| Crystal | Space group | Method | ΔEf [eV/atom] |
|---|---|---|---|
| Sr5Bi3O12 | P-1 | r2SCAN | -2.15 |